Calculated properties

Calculations on an F atom (in F3Si; bonded to Si; one of 2 alike) of reacted SiF4 (split into F3Si (on O and Zr) and F (on Zr)) on clean m-ZrO$_{2}$($\bar{1}$11) (adsorption density 0.75 nm⁻²) with HSE06 ΔSCF on r2SCAN+rVV10 geometries (remark: its lab check passed, but had no case like this; other products may be lower) yield a core-level F 1s binding energy (from the vacuum level of the adsorbate-free surface, calibrated to one measured line) of 692.55 eV. With RPBE ΔSCF on r2SCAN+rVV10 geometries, we obtain for an F atom (in HF, which has no bond to the surface; bonded to H; donating an H bond to O) of reacted hexafluorobutadiene (split into C4HF5 (with H from the slab, with no bond to the surface) and HF (with H from the slab, with no bond to the surface)) on (111) surface of TiN with a full oxygen overlayer where the next nitrogen layer would lie and hydrogen on every third oxygen atom (adsorption density 1.08 nm⁻²) (remark: its lab check passed, but had no case like this; an idealized termination; other products may be lower) a core-level F 1s binding energy (from the Fermi level, calibrated to one measured line) of 685.40 eV. With HSE06 ΔSCF on r2SCAN+rVV10 geometries, we obtain for an F atom (bonded to Cl, and to Al of the surface) of intact adsorbed ClF3 on non-crystalline Al$_{2}$O$_{3}$ carrying 7.2 OH per nm² of surface (adsorption density 0.90 nm⁻²) (remark: its lab check passed, but had no case like this; one small patch, and a learned potential made the glass; the surface is metastable, as it has a lower form; at best metastable, as a reacted form is lower) a core-level F 1s binding energy (from the vacuum level of the adsorbate-free surface, calibrated to one measured line) of 689.65 eV. Calculations on an F atom (bonded to Hf of the surface; accepting an H bond from O) of reacted HF (split into F (on Hf) and H (on O)) on non-crystalline HfO$_{2}$ carrying 6.7 OH per nm² of surface (adsorption density 0.84 nm⁻²) with PBEsol ΔSCF on r2SCAN+rVV10 geometries (remark: its lab check passed, but had no case like this; one small patch, and a learned potential made the glass; other products may be lower) yield a core-level F 1s binding energy (from the vacuum level of the adsorbate-free surface, calibrated to one measured line) of 688.76 eV. With PBEsol ΔSCF on r2SCAN+rVV10 geometries, we obtain for an F atom (bonded to Si of the surface; one of 2 alike) of reacted XeF2 (split into Xe (with no bond to the surface) and 2 × F (on Si)) on uncovered (111) face of CoSi$_{2}$ with a terminal silicon–cobalt–silicon trilayer (adsorption density 0.91 nm⁻²) (remark: its lab check passed, but had no case like this; other products may be lower) a core-level F 1s binding energy (from the Fermi level, calibrated to one measured line) of 684.66 eV. Calculations on a surface F atom (bonded to Si, and to Hf of the adsorbate; level with the adsorbate-free surface's top heavy atom) beside intact adsorbed HfCl4 on Si(100)-(2×1):F with F–Si–Si–F dimers (adsorption density 0.85 nm⁻²) with r2SCAN ΔSCF on r2SCAN+rVV10 geometries (remark: its lab check passed, but had no case like this; at best metastable, as a reacted form is lower) yield a core-level F 1s binding energy (from the vacuum level of the adsorbate-free surface, calibrated to one measured line) of 692.33 eV. With r2SCAN ΔSCF on r2SCAN+rVV10 geometries, we obtain for an F atom (in F4W; bonded to W, and to Al of the surface) of reacted WF6 (split into F4W (on Al and Ru) and 2 × F (on Al and Ru)) on bare RuAl(110) (coverage 1.00 per nm²) (remark: its lab check passed, but had no case like this; other products may be lower) a core-level F 1s binding energy (from the Fermi level, calibrated to one measured line) of 685.18 eV. With RPBE ΔSCF on r2SCAN+rVV10 geometries, we obtain for an F atom (bonded to Si of the surface) of reacted CF2 (split into CF (on Ni and Si) and F (on Si)) on bare NiSi(010), in the setting Pnma, whose b is the shortest axis (coverage 0.89 per nm²) (remark: its lab check passed, but had no case like this; the thin slab distorts; the surface is metastable, as it has a lower form; other products may be lower) a core-level F 1s binding energy (from the Fermi level, calibrated to one measured line) of 684.91 eV. With PBEsol ΔSCF on HSE06 geometries, we obtain for an added F atom (bonded to 2 Zn at 1.95 to 2.02 Å and 1 In at 2.36 Å; 1.0 Å into the amorphous InGaZnO4 from the interface) at an O vacancy with added 2 F (charge 0; 1.5 Å into the amorphous InGaZnO4 from the interface) in a stack of amorphous SiO2 on amorphous InGaZnO4 (model 2) (remark: atoms' shifts narrowly missed their lab check; one small model of the interface; includes a wider rearrangement of the stack) a core-level F 1s binding energy (from the valence band maximum of amorphous InGaZnO4, calibrated to one measured line) of 683.78 eV. With r2SCAN ΔSCF on r2SCAN+rVV10 geometries, we obtain for an F atom (bonded to Al of the surface; F-surface Al 1.67 Å; one of 2 alike) of reacted NF3 (split into N (on N) and 3 × F (on Al)) on clean AlN(10$\bar{1}$0) (adsorption density 1.08 nm⁻²) (remark: its lab check passed, but had no case like this; other products may be lower) a core-level F 1s binding energy (from the vacuum level of the adsorbate-free surface, calibrated to one measured line) of 688.98 eV. Calculations on an F atom (bonded to W; F-W 1.90 Å) of intact adsorbed WF6 on bare C54-phase TiSi$_{2}$(001) (adsorption density 0.64 nm⁻²) with r2SCAN ΔSCF on r2SCAN+rVV10 geometries (remark: its lab check passed, but had no case like this; the thin slab distorts; the surface is metastable, as it has a lower form; at best metastable, as a reacted form is lower) yield a core-level F 1s binding energy (from the Fermi level, calibrated to one measured line) of 682.81 eV. With RPBE ΔSCF on r2SCAN+rVV10 geometries, we obtain for an F atom (bonded to 3 Ru of the surface; one of 3 alike) of the adsorbed product of the step WF4* → WF3* + F* (earlier: WF6 dissociates at its bond to F, then the fragment gives F to the face) on bare (0001)-oriented ruthenium surface (adsorption density 0.99 nm⁻²) (remark: its lab check passed, but had no case like this; the product may have lower forms) a core-level F 1s binding energy (from the Fermi level, calibrated to one measured line) of 683.19 eV. Calculations on an F atom (bonded to Si of the surface) of reacted XeF2 (split into Xe (with no bond to the surface), CH3F (with CH3 from the slab, with no bond to the surface) and F (on Si)) on CH$_{3}$-functionalized a-SiO$_{2}$ with 4.1 Si-CH$_{3}$ sites per nm² (adsorption density 0.69 nm⁻²) with PBEsol ΔSCF on r2SCAN+rVV10 geometries (remark: its lab check passed, but had no case like this; one small patch, and a learned potential made the glass; other products may be lower) yield a core-level F 1s binding energy (from the vacuum level of the adsorbate-free surface, calibrated to one measured line) of 691.54 eV. Calculations on an F atom (in C5H3F6O2; bonded to C; one of 6 alike) of reacted hexafluoroacetylacetone (enol) (turned into C5H3F6O2 (with H from the slab, on Si)) on (100)-oriented Si$_{0.5}$Ge$_{0.5}$ in the 2×1 dimer reconstruction with one chemisorbed H at every dimer atom (adsorption density 0.82 nm⁻²) with PBEsol ΔSCF on r2SCAN+rVV10 geometries (remark: its lab check passed, but had no case like this; one random arrangement of the alloy; other products may be lower) yield a core-level F 1s binding energy (from the vacuum level of the adsorbate-free surface, calibrated to one measured line) of 692.74 eV. With HSE06 ΔSCF on r2SCAN+rVV10 geometries, we obtain for an F atom (bonded to N of the surface) of reacted ClF3 (split into ClF2 (with no bond to the surface) and F (on N)) on (0001) surface of β-Si$_{3}$N$_{4}$ with NH$_{2}$ and NH coverages of 6.0 and 6.0 nm⁻² (adsorption density 0.67 nm⁻²) (remark: its lab check passed, but had no case like this; other products may be lower; less sure, as electrons probably drifted into a level that the hole pulls down) a core-level F 1s binding energy (from the vacuum level of the adsorbate-free surface, calibrated to one measured line) of 690.94 eV. Calculations on an F atom (in CF2; bonded to C; one of 2 alike) of reacted CF4 (split into CF2 (on Ta) and 2 × F (on Ta)) on adsorbate-free cubic-phase TaN(100) with structural distortion (adsorption density 0.65 nm⁻²) with PBEsol ΔSCF on r2SCAN+rVV10 geometries (remark: its lab check passed, but had no case like this; the thin slab distorts; the surface is metastable, as it has a lower form; the slab is probably too thin, so it may be 0.4 eV off; other products may be lower) yield a core-level F 1s binding energy (from the Fermi level, calibrated to one measured line) of 686.80 eV. Calculations on an F atom (in F4S; bonded to S; F-S 1.62 Å) of reacted SF6 (split into F4S (on Co) and 2 × F (on Co)) on bare (0001)-oriented cobalt surface (adsorption density 1.19 nm⁻²) with RPBE ΔSCF on r2SCAN+rVV10 geometries (remark: its lab check passed, but had no case like this; other products may be lower) yield a core-level F 1s binding energy (from the Fermi level, calibrated to one measured line) of 686.45 eV. Calculations on an F atom (bonded to W, and to Ir of the surface; one of 2 alike) of intact adsorbed WF6 on Ir(111) with a quarter monolayer of O adsorbed at fcc hollows in a (2×2) pattern (adsorption density 0.98 nm⁻²) with r2SCAN ΔSCF on r2SCAN+rVV10 geometries (remark: its lab check passed, but had no case like this; partly dissociated, with a bond stretched by over 18%; a bond of the surface opens) yield a core-level F 1s binding energy (from the Fermi level, calibrated to one measured line) of 683.11 eV. Calculations on an F atom (bonded to Si; F-Si 1.57 Å; one of 2 alike) of intact adsorbed SiF4 on Mo(110) surface with a 1/2 ML (2×1) oxygen overlayer in threefold sites (adsorption density 0.89 nm⁻²) with r2SCAN ΔSCF on r2SCAN+rVV10 geometries (remark: its lab check passed, but had no case like this; partly dissociated, with a bond stretched by over 18%; at best metastable, as a reacted form is lower) yield a core-level F 1s binding energy (from the Fermi level, calibrated to one measured line) of 686.18 eV. Calculations on a surface F atom (bonded to 3 La; 0.2 Å below the surface's top heavy atom; one of 10 alike) of fluorinated hexagonal La2O3(0001), with 15.0 F per nm² with HSE06 ΔSCF on r2SCAN+rVV10 geometries (remark: its lab check passed, but had no case like this; one of several forms of this termination; the surface is metastable, as it has a lower form; a little less sure, as it converged slowly) yield a core-level F 1s binding energy (from the vacuum level, calibrated to one measured line) of 690.08 eV. Calculations on an F atom (in F5W; bonded to W; one of 3 alike) of reacted WF6 (split into F5W (on Al) and F (on Al)) on bare (111)-oriented aluminum surface (adsorption density 0.91 nm⁻²) with r2SCAN ΔSCF on r2SCAN+rVV10 geometries (remark: its lab check passed, but had no case like this; other products may be lower) yield a core-level F 1s binding energy (from the Fermi level, calibrated to one measured line) of 684.18 eV. Calculations on an F atom (bonded to Si, and to In of the surface) of intact adsorbed SiF4 on amorphous InGaZnO4 with 6.9 OH per nm² (coverage 0.86 per nm²) with PBEsol ΔSCF on r2SCAN+rVV10 geometries (remark: its lab check passed, but had no case like this; one small patch, and a learned potential made the glass; the surface is metastable, as it has a lower form; a bond of the surface opens) yield a core-level F 1s binding energy (from the vacuum level of the adsorbate-free surface, calibrated to one measured line) of 690.25 eV. Calculations on an added F atom (bonded to 1 Si at 1.61 Å; 0.3 Å into the Si from the interface) at an O vacancy with added 2 F (charge 0; 0.4 Å into the amorphous SiO2 from the interface) in a stack of (001)Si/SiO$_{2}$ structure (model no. 2) with r2SCAN ΔSCF on HSE06 geometries (remark: atoms' shifts narrowly missed their lab check; one small model of the interface) yield a core-level F 1s binding energy (from the valence band maximum of Si, calibrated to one measured line) of 685.22 eV. With RPBE ΔSCF on r2SCAN+rVV10 geometries, we obtain for an F atom (bonded to 3 Cu of the surface; one of 2 alike) of reacted XeF2 (split into Xe (with no bond to the surface) and 2 × F (on Cu)) on bare Cu(111) (coverage 1.14 per nm²) (remark: its lab check passed, but had no case like this; other products may be lower) a core-level F 1s binding energy (from the Fermi level, calibrated to one measured line) of 683.08 eV. Calculations on an F atom (bonded to 2 W of the surface) of reacted SF6 (split into FS (on W) and 5 × F (on W)) on bare (110)-oriented tungsten surface (adsorption density 0.88 nm⁻²) with r2SCAN ΔSCF on r2SCAN+rVV10 geometries (remark: its lab check passed, but had no case like this; other products may be lower) yield a core-level F 1s binding energy (from the Fermi level, calibrated to one measured line) of 684.45 eV. Calculations on an F atom (bonded to Mo; F-Mo 1.87 Å) of intact adsorbed MoF6 on clean NiAl(110) (adsorption density 1.08 nm⁻²) with RPBE ΔSCF on r2SCAN+rVV10 geometries (remark: its lab check passed, but had no case like this; partly dissociated, with a bond stretched by over 18%) yield a core-level F 1s binding energy (from the Fermi level, calibrated to one measured line) of 683.25 eV. Calculations on an F atom (bonded to Nb; F-Nb 1.84 Å; one of 3 alike) of gaseous niobium pentafluoride (NbF5) (isolated, in vacuum) with RPBE ΔSCF on r2SCAN+rVV10 geometries (remark: its lab check passed, but lacked some of these elements) yield a core-level F 1s binding energy (from the vacuum level, calibrated to one measured line) of 693.05 eV and a core-level F 1s binding-energy shift (relative to F bonded to H in gaseous HF) of -1.26 eV. Calculations on an F atom (bonded to Ga; one of 3 alike) of gaseous gallium trifluoride (GaF3) (isolated, in vacuum) with HSE06 ΔSCF on r2SCAN+rVV10 geometries (remark: its lab check passed, but lacked some of these elements) yield a core-level F 1s binding energy (from the vacuum level, calibrated to one measured line) of 692.75 eV and a core-level F 1s binding-energy shift (relative to F bonded to H in gaseous HF) of -1.56 eV.